Computed values

AM05 run on NbAu5 (space group P2/m) finished: near-Fermi-level density of states (DOS, window half-width ≈ 0.4 eV) = 0.780 states/eV per atom
vdW-DF-C09 run on face-centered cubic Rh, substitutional Zr, substitution level 1/27 finished: near-Fermi-level density of states (DOS, window half-width ≈ 0.4 eV) = 1.346 states/eV per atom